{"compound": "monoclinic HfO2", "space_group": "P2_1/c, monoclinic", "system": "point defect Fe_i, charge -1, spin 1/2, about C1 symmetry, nucleus: Fe with 4 O at 1.95 to 2.20 Å and 5 Hf at 2.55 to 2.74 Å, part of the defect and with the most spin", "method": "DFT-HSE06", "remark": "transition-metal guests' couplings missed their lab check; the orbital term is left out, and may be large", "A_iso(⁵⁷Fe) [MHz]": -34.4, "anisotropic ⁵⁷Fe hyperfine coupling constant b (A∥ = a + 2b) [MHz]": -9.50}
{"compound": "Si", "system": "point defect Fe_Si, charge 0, spin 2, about Cs symmetry, nucleus: Fe with 4 Si at 2.39 to 2.44 Å, part of the defect and with the most spin", "method": "DD-PBE0 on HSE06 geometries", "remark": "transition-metal guests' couplings missed their lab check; the orbital term is left out, and may be large", "A_iso(⁵⁷Fe) [MHz]": -4.49, "anisotropic ⁵⁷Fe hyperfine coupling constant b (A∥ = a + 2b) [MHz]": -1.16}
{"compound": "beta-Si3N4", "system": "point defect Fe_i, charge -2, spin 1, about Cs symmetry, nucleus: Fe with 4 Si at 2.29 to 2.42 Å and 3 N at 2.37 to 2.45 Å, part of the defect and with the most spin", "method": "r2SCAN on HSE06 geometries", "remark": "transition-metal guests' couplings missed their lab check; the orbital term is left out, and may be large", "A_iso(⁵⁷Fe) [MHz]": 39.8, "anisotropic ⁵⁷Fe hyperfine coupling constant b (A∥ = a + 2b) [MHz]": 1.15}
{"compound": "GaN", "system": "point defect Fe_Ga, charge -1, spin 2, about Cs symmetry, nucleus: Fe with 4 N at 2.03 to 2.06 Å, part of the defect and with the most spin", "method": "DFT-HSE06", "remark": "transition-metal guests' couplings missed their lab check; the orbital term is left out, and may be large", "A_iso(⁵⁷Fe) [MHz]": -14.4, "anisotropic ⁵⁷Fe hyperfine coupling constant b (A∥ = a + 2b) [MHz]": 5.76}
{"compound": "anatase TiO2", "space_group": "I41/amd", "system": "Fe on Ti's site, charge 0, spin 2, about D2d symmetry, nucleus: Fe with 6 O at 1.83 to 1.98 Å, part of the defect and with the most spin", "method": "r2SCAN on HSE06 geometries", "remark": "transition-metal guests' couplings missed their lab check; the orbital term is left out, and may be large", "A_iso(⁵⁷Fe) [MHz]": -15.8, "anisotropic ⁵⁷Fe hyperfine coupling constant b (A∥ = a + 2b) [MHz]": -3.93}
{"compound": "4H-SiC", "space_group": "P6_3mc, hexagonal", "system": "point defect Fe_Si, 4H polytype, charge -1, spin 5/2, on the hexagonal site of Si, about C3v symmetry, nucleus: Fe with 4 C at 2.00 to 2.01 Å, part of the defect and with the most spin", "method": "DD-PBE0 on HSE06 geometries", "remark": "transition-metal guests' couplings missed their lab check; the orbital term is left out, and may be large", "A_iso(⁵⁷Fe) [MHz]": -9.54, "anisotropic ⁵⁷Fe hyperfine coupling constant b (A∥ = a + 2b) [MHz]": 0.01}
{"compound": "β-Ga2O3", "system": "point defect Fe_Ga, charge +1, spin 2, on the Ga site with 6 O at a mean 2.00 Å, about C1 symmetry, nucleus: Fe with 6 O at 1.84 to 2.16 Å, part of the defect and with the most spin", "method": "DFT-HSE06", "remark": "transition-metal guests' couplings missed their lab check; the ground state is unsure; the orbital term is left out, and may be large", "A_iso(⁵⁷Fe) [MHz]": -16.7, "anisotropic ⁵⁷Fe hyperfine coupling constant b (A∥ = a + 2b) [MHz]": 3.47}
{"compound": "corundum (Al2O3)", "system": "point defect Fe_i, charge +1, spin 3/2, about Ci symmetry, nucleus: Fe with 6 O at 2.06 to 2.08 Å and 2 Al at 2.19 Å, part of the defect and with the most spin", "method": "r2SCAN on HSE06 geometries", "remark": "transition-metal guests' couplings missed their lab check; the orbital term is left out, and may be large", "A_iso(⁵⁷Fe) [MHz]": -19.7, "anisotropic ⁵⁷Fe hyperfine coupling constant b (A∥ = a + 2b) [MHz]": -5.13}
{"compound": "bixbyite In2O3", "space_group": "Ia-3", "system": "Fe on In's site, charge +2, spin 3/2, on the In site with 6 O at a mean 2.18 Å, about S6 symmetry, nucleus: Fe with 6 O at 1.91 Å, part of the defect and with the most spin", "method": "DFT-HSE06", "remark": "transition-metal guests' couplings missed their lab check; the orbital term is left out, and may be large", "A_iso(⁵⁷Fe) [MHz]": -14.3, "anisotropic ⁵⁷Fe hyperfine coupling constant b (A∥ = a + 2b) [MHz]": 0.52}
{"compound": "low quartz (SiO2)", "system": "point defect Fe_Si, charge -1, spin 5/2, about C2 symmetry, nucleus: Fe with 4 O at 1.83 to 1.84 Å, part of the defect and with the most spin", "method": "r2SCAN on HSE06 geometries", "remark": "transition-metal guests' couplings missed their lab check; the orbital term is left out, and may be large", "A_iso(⁵⁷Fe) [MHz]": -15.9, "anisotropic ⁵⁷Fe hyperfine coupling constant b (A∥ = a + 2b) [MHz]": -0.08}